Relaxed structures from a DFT study of these cases:
- an O vacancy with 2 N in place of 2 O beside it near the interface of amorphous HfO2 on amorphous SiO2
- an O vacancy near the interface of amorphous HfO2 on amorphous SiO2

They can include metastable forms and reference structures, such as a clean host or a free molecule. Learned potentials proposed many of the starting structures, and made any amorphous part.

A periodic cell (Hf40O150Si35), relaxed in r2SCAN:
225
Lattice="11 0 0 0 11 0 0 0 24.3671" pbc="T T T"
Si 7.817 2.341 0.246
O 6.941 3.778 0.235
O 0.56 8.743 0.236
Hf 3.279 10.741 0.189
O 1.182 3.201 0.44
O 8.834 5.732 0.944
Hf 4.279 7.581 0.888
O 6.84 1.252 0.957
O 9.172 2.807 1.027
Hf 10.665 4.627 0.956
O 1.577 0.234 1.163
O 6.203 7.99 1.164
Hf 10.748 10.369 1.188
O 8.938 8.657 1.29
Hf 7.167 9.994 1.46
O 3.969 0.843 1.808
O 8.945 0.111 1.867
O 3.421 9.253 1.873
Hf 2.217 2.096 2
O 0.585 5.855 2.18
O 4.052 3.325 2.518
Hf 7.812 4.839 2.459
O 3.386 6.672 2.464
Hf 5.561 1.934 2.7
O 0.14 1.493 2.778
O 0.185 9.065 2.767
O 5.853 10.787 2.94
O 7.339 2.922 3
O 9.698 4.147 3.019
Hf 9.208 1.855 3.054
Hf 1.669 7.676 3.276
Hf 9.369 8.232 3.332
O 7.516 9.063 3.283
O 1.509 3.506 3.381
O 5.979 5.22 3.357
Hf 3.723 10.419 3.516
O 8.28 6.445 3.649
Hf 3.915 5.096 3.727
O 2.497 0.982 3.781
Hf 0.202 5.041 4.172
O 8.249 0.55 4.342
O 10.925 7.137 4.315
O 2.578 8.938 4.45
O 5.173 1.661 4.628
O 2.084 5.936 4.619
Hf 1.049 1.971 4.815
Hf 6.781 10.091 4.857
O 9.944 2.361 5.092
Hf 6.676 6.42 5.055
O 4.652 6.538 5.123
O 4.786 9.971 5.149
O 9.3 8.98 5.228
O 0.215 0.158 5.332
O 3.677 4.003 5.458
O 6.471 8.255 5.744
O 9.933 5.422 5.801
O 0.878 3.85 5.855
Hf 9.262 0.5 6.111
Hf 4.258 2.209 6.308
Hf 10.166 7.491 6.345
O 2.292 1.458 6.405
Hf 4.384 8.289 6.369
O 7.24 5.574 6.639
Hf 2.394 5.078 6.725
O 7.413 10.801 6.691
Hf 9.862 3.629 6.86
Hf 1.284 10.447 6.884
O 0.735 8.445 7.125
O 3.019 6.932 7.206
O 3.08 9.665 7.177
O 8.593 2.034 7.266
O 4.862 0.657 7.488
O 5.721 3.006 7.464
O 8.773 7.647 7.622
O 10.39 10.766 7.72
O 0.823 5.811 7.946
O 3.162 3.655 8.116
Hf 6.806 1.118 8.199
O 5.083 8.684 8.215
O 0.206 3.133 8.298
O 9.018 4.616 8.352
O 5.556 5.997 8.579
Hf 7.736 6.278 8.587
O 1.819 0.226 8.707
Hf 1.782 7.558 8.851
Hf 3.933 10.509 8.908
Hf 5.211 4.114 9.114
Hf 1.852 2.204 9.233
O 8.357 0.128 9.463
Hf 10.739 4.888 9.539
O 5.898 10.87 9.615
O 6.703 2.59 9.68
O 3.284 6.2 9.731
O 0.406 8.857 9.748
Hf 10.361 10.639 9.709
O 9.493 6.462 9.839
O 3.183 8.76 9.831
Hf 4.908 7.526 9.94
O 7.004 7.903 9.874
O 3.572 1.465 10.111
O 6.845 5.047 10.387
O 0.252 1.269 10.5
O 1.346 3.749 10.632
O 0.951 6.363 10.563
Hf 7.29 9.73 10.577
O 9.671 3.788 10.892
O 4.133 3.919 10.916
Hf 7.702 3.479 11.074
O 9.301 9.421 11.053
Hf 10.363 7.669 11.186
Hf 2.613 5.294 11.361
O 5.315 9.16 11.44
O 4.527 6.714 12.024
Hf 4.119 2.2 12.086
Hf 10.913 2.594 12.078
O 8.824 2.001 12.333
O 6.362 2.309 12.357
O 9.209 6.449 12.415
O 4.189 0.269 12.627
O 2.125 1.997 12.588
O 7.327 10.81 12.601
Si 4.569 9.749 12.731
O 0.462 7.871 12.848
O 7.541 8.32 12.953
Si 7.527 1.407 13.051
O 2.484 6.039 13.239
O 3.272 8.713 13.244
O 0.458 4.106 13.286
Si 3.744 6.997 13.401
Si 8.472 7.145 13.621
O 4.317 3.469 13.705
O 1.587 10.582 13.653
O 10.957 1.512 13.781
Si 7.087 9.614 13.754
Si 1.516 1.188 13.887
O 5.521 9.579 14.041
Si 0.114 7.474 14.364
O 9.176 4.236 14.487
O 7.456 6.225 14.468
Si 2.224 9.384 14.465
O 9.548 7.86 14.622
O 7.507 1.376 14.655
Si 10.798 4.477 14.697
O 4.295 7.149 14.918
O 0.213 6.002 15.003
Si 4.985 3.71 15.147
O 6.596 3.895 15.073
O 7.914 9.872 15.077
O 2.333 1.61 15.198
Si 7.871 4.85 15.219
O 1.231 8.358 15.178
O 3.215 9.938 15.581
Si 7.922 0.315 15.807
O 4.699 2.395 16.063
O 0.163 3.686 16.078
O 4.375 4.922 16.055
O 9.386 0.576 16.351
Si 4.429 6.487 16.419
Si 3.215 1.983 16.505
O 8.31 5.138 16.725
O 6.833 0.277 16.976
O 5.841 6.878 17.107
Si 3.351 10.169 17.168
O 2.451 3.177 17.297
O 0.578 1.41 17.373
Si 0.85 3.026 17.373
O 3.315 0.727 17.505
O 3.33 6.981 17.518
O 4.808 9.618 17.568
Si 10.174 0.725 17.739
O 2.25 9.327 17.978
Si 6.217 10.231 18.033
Si 8.745 5.506 18.21
O 10.146 6.29 18.302
O 7.106 8.9 18.25
Si 6.505 7.405 18.492
O 10.275 10.331 18.52
O 9.381 1.723 18.727
Si 2.611 7.904 18.672
O 0.264 3.547 18.805
O 7.715 6.481 18.906
O 8.726 4.175 19.096
O 1.315 7.141 19.162
O 6.06 0.048 19.398
Si 9.843 3.093 19.455
Si 10.799 6.973 19.615
O 5.606 7.248 19.808
O 3.387 8.302 20.055
O 10.129 8.374 20.109
Si 9.915 9.97 20.063
O 8.403 10.409 20.465
Si 7.073 0.328 20.613
O 7.362 1.912 20.687
O 10.679 5.974 20.895
Si 4.527 7.572 20.946
O 10.904 10.808 21.046
O 9.754 2.876 21.063
O 3.894 6.233 21.599
Si 8.274 2.746 21.724
O 6.252 10.944 21.941
O 7.685 4.205 22.074
O 5.239 8.514 22.084
O 1.054 1.838 22.417
Si 10.79 6.517 22.428
O 1.092 7.541 22.352
Si 0.447 0.322 22.483
O 2.567 4.087 22.677
O 5.135 4.197 22.71
Si 3.813 5.143 22.812
O 9.46 7.322 22.841
O 1.751 10.29 22.807
Si 6.034 9.685 22.898
O 8.242 1.921 23.117
Si 6.601 4.637 23.2
Si 1.98 2.756 23.397
Si 1.549 8.693 23.368
O 10.998 5.348 23.525
O 6.698 6.191 23.5
O 7.436 9.283 23.605
O 10.43 0.118 23.69
O 3.097 8.606 23.856
O 3.108 1.766 24.019
O 3.838 5.943 24.206
Hf 8.116 7.406 24.229
O 5.226 10.189 24.224
